According to GGA-PBEsol, orthorhombic RhAgPtNiAl4 [Pmmm, orthorhombic] has a lowest q = 0 optical phonon frequency ν_opt (minus sign if imaginary) of 40.65 1/cm.